crystal  case  functional  remark  result
amorphous In₂O₃  In atom (bonded to 6 O at 2.08 to 2.57 Å), defect-free, quenched sample 4  LAK on r2SCAN geometries  such values missed their lab check, which had only other elements; a learned potential made the glass  C_Q (e²qQ/h) of ¹¹⁵In -206 MHz
amorphous InGaZnO₄  In atom (with a share of the trapped electrons; neighbours O at 2.09, 2.18, 2.28 and 2.44 Å; nearest metal Zn at 2.54 Å; 4.86 Å from the defect) at an O vacancy holding one H (charge -1; as H on metal; the missing O was bonded to 1 Ga and 3 Zn; nearest metals Zn at 1.8 Å, Zn at 1.9 Å, Zn at 2.0 Å, Ga at 3.0 Å and In at 3.3 Å)  HSE06 on r2SCAN geometries  such values missed their lab check, which had only other elements; a learned potential made the glass; it may ionize in a larger cell; metals trap two of the electrons, and in HSE06 such forms are almost never as stable as charge +1  C_Q (e²qQ/h) of ¹¹⁵In -317 MHz; quadrupolar asymmetry parameter η_Q 0.78
indium gallium oxide (amorphous, 3 In per 1 Ga)  In atom (bonded to 6 O; 3.85 Å from the defect) at an O vacancy holding one H (charge -1; as H on metal; the missing O was bonded to 4 In; nearest metals Ga at 1.6 Å, In at 2.2 Å, In at 2.3 Å, In at 2.6 Å and In at 3.7 Å)  LAK on r2SCAN geometries  such values missed their lab check, which had only other elements; a learned potential made the glass; it may ionize in a larger cell; metals trap two of the electrons, and in HSE06 such forms are almost never as stable as charge +1  C_Q (e²qQ/h) of ¹¹⁵In -209 MHz
amorphous In-Ga-Zn oxide (In:Ga:Zn = 4:1:1)  In atom (bonded to 5 O at 2.05 to 2.19 Å), defect-free, quenched sample 2  r²SCAN  such values missed their lab check, which had only other elements; a learned potential made the glass; the sign means little, as η is near 1  C_Q (e²qQ/h) of ¹¹⁵In 82 MHz; quadrupolar asymmetry parameter η_Q 0.96
amorphous 2:1:3 indium-gallium-zinc oxide  In atom (bonded to 5 O; to 6 O without the defect; 2.51 Å from the defect) at interstitial H (charge -1; as a hydroxyl; nearest metals In at 2.5 Å, Zn at 2.7 Å, In at 2.8 Å, In at 2.8 Å and In at 3.1 Å)  LAK on r2SCAN geometries  such values missed their lab check, which had only other elements; a learned potential made the glass; it may ionize in a larger cell; metals trap two of the electrons, and in HSE06 such forms are almost never as stable as charge +1; includes a lasting rearrangement of the glass  C_Q (e²qQ/h) of ¹¹⁵In 356 MHz
amorphous In-Ga-Zn oxide (In:Ga:Zn = 3:1:2)  In atom (bonded to 6 O at 2.09 to 2.38 Å), defect-free, quenched sample 6  r2SCAN with semicore states  such values missed their lab check, which had only other elements; a learned potential made the glass  C_Q (e²qQ/h) of ¹¹⁵In -290 MHz
amorphous 3:2:1 indium-gallium-zinc oxide  In atom (neighbours O at 2.01, 2.05, 2.10, 2.15, 2.40 and 2.63 Å; nearest metal Ga at 2.94 Å; 3.39 Å from the defect) at interstitial H (charge +1; as a hydroxyl; nearest metals Zn at 2.4 Å, Ga at 2.5 Å, In at 2.6 Å, In at 2.9 Å and Ga at 3.0 Å)  r²SCAN  such values missed their lab check, which had only other elements; a learned potential made the glass  C_Q (e²qQ/h) of ¹¹⁵In -295 MHz; quadrupolar asymmetry parameter η_Q 0.34
indium zinc oxide (amorphous, 2 In per 1 Zn)  In atom (bonded to 5 O; 3.92 Å from the defect) at interstitial H (charge -1; as H on metal; nearest metals In at 1.9 Å, In at 2.1 Å, In at 3.6 Å, In at 3.7 Å and In at 3.8 Å)  r²SCAN  such values missed their lab check, which had only other elements; a learned potential made the glass; usually not the lowest form at this charge; the sign means little, as η is near 1  C_Q (e²qQ/h) of ¹¹⁵In 276 MHz; quadrupolar asymmetry parameter η_Q 0.90
amorphous In-Ga-Zn oxide (In:Ga:Zn = 4:2:3)  In atom (bonded to 6 O at 2.11 to 2.34 Å), defect-free, quenched sample 4  r²SCAN  such values missed their lab check, which had only other elements; a learned potential made the glass  C_Q (e²qQ/h) of ¹¹⁵In 93 MHz; quadrupolar asymmetry parameter η_Q 0.54
indium gallium oxide (amorphous, 2 In per 1 Ga)  In atom (with a share of the trapped electrons; neighbours O at 2.12, 2.18, 2.34 and 2.49 Å; nearest metal In at 2.79 Å; 3.41 Å from the defect) at interstitial H (charge -1; as a hydroxyl; nearest metals Ga at 2.4 Å, In at 2.4 Å, Ga at 2.4 Å, In at 2.7 Å and Ga at 2.7 Å)  HSE06 on r2SCAN geometries  such values missed their lab check, which had only other elements; a learned potential made the glass; the structure isn't a minimum in HSE06; metals trap two of the electrons, and in HSE06 such forms are almost never as stable as charge +1  C_Q (e²qQ/h) of ¹¹⁵In -485 MHz; quadrupolar asymmetry parameter η_Q 0.09
amorphous 1:3:6 indium-gallium-zinc oxide  In atom (bonded to 5 O and 1 H; to 6 O without the defect; 2.05 Å from the defect) at an O vacancy holding one H (charge +1; as H on metal; the missing O was bonded to 2 In, 1 Ga and 1 Zn; nearest metals In at 1.8 Å, Zn at 2.2 Å, Ga at 2.2 Å, In at 2.5 Å and Zn at 3.4 Å)  HSE06 on r2SCAN geometries  such values missed their lab check, which had only other elements; a learned potential made the glass; includes a lasting rearrangement of the glass  C_Q (e²qQ/h) of ¹¹⁵In -210 MHz
indium gallium oxide (amorphous, 1 In per 1 Ga)  In atom (bonded to 6 O; 3.44 Å from the defect) at an O vacancy holding one H (charge +1; as H on metal; the missing O was bonded to 2 In and 2 Ga; nearest metals In at 2.2 Å, Ga at 2.4 Å, Ga at 2.4 Å, In at 2.8 Å and Ga at 3.4 Å)  LAK on r2SCAN geometries  such values missed their lab check, which had only other elements; a learned potential made the glass  C_Q (e²qQ/h) of ¹¹⁵In 178 MHz
indium zinc oxide (amorphous, 5 In per 1 Zn)  In atom (bonded to 4 O; 3.72 Å from the defect) at an O vacancy (charge 0; the missing O was bonded to 3 In; nearest metals In at 1.9 Å, In at 2.5 Å, In at 2.5 Å, In at 3.1 Å and In at 3.3 Å)  r²SCAN  such values missed their lab check, which had only other elements; a learned potential made the glass; it may ionize in a larger cell  C_Q (e²qQ/h) of ¹¹⁵In -148 MHz; quadrupolar asymmetry parameter η_Q 0.18
amorphous 3:1:1 indium-gallium-zinc oxide  In atom (bonded to 6 O; 3.77 Å from the defect) at an O vacancy holding one H (charge -1; as H on metal; the missing O was bonded to 2 In and 1 Ga; nearest metals Ga at 1.9 Å, In at 2.2 Å, In at 2.5 Å, In at 3.5 Å and In at 3.7 Å)  r²SCAN  such values missed their lab check, which had only other elements; a learned potential made the glass; it may ionize in a larger cell; metals trap two of the electrons, and in HSE06 such forms are almost never as stable as charge +1  C_Q (e²qQ/h) of ¹¹⁵In 211 MHz; quadrupolar asymmetry parameter η_Q 0.09
amorphous 1:3:2 indium-gallium-zinc oxide  In atom (bonded to 6 O; 3.35 Å from the defect) at an O vacancy holding one H (charge -1; as H on metal; the missing O was bonded to 2 Ga and 1 Zn; nearest metals Zn at 1.9 Å, Ga at 2.0 Å, Ga at 2.7 Å, Ga at 3.2 Å and In at 3.4 Å)  HSE06 on r2SCAN geometries  such values missed their lab check, which had only other elements; a learned potential made the glass; metals trap two of the electrons, and in HSE06 such forms are almost never as stable as charge +1  C_Q (e²qQ/h) of ¹¹⁵In 372 MHz
amorphous 10:1:1 indium-gallium-zinc oxide  In atom (bonded to 5 O; 3.42 Å from the defect) at an O vacancy holding one H (charge +1; as H on metal; the missing O was bonded to 4 In; nearest metals In at 2.2 Å, In at 2.2 Å, In at 2.5 Å, In at 3.1 Å and Zn at 3.4 Å)  HSE06 on r2SCAN geometries  such values missed their lab check, which had only other elements; a learned potential made the glass  C_Q (e²qQ/h) of ¹¹⁵In 417 MHz